| compound | space group | theory | calculated band gap E<sub>g</sub> [eV] |
|---|---|---|---|
| Mg<sub>4</sub>TiN<sub>4</sub> | P-43m | HSEsol | 3.38 |